DFT results

With r²SCAN+SOC, we obtain for TiRh2Al3 in P4/mmm a volume of 14.2 Å³/atom.
Calculations on SrNi2Ge2 in I4/mmm with r²SCAN+rVV10 yield a volume of 17.5 Å³/atom.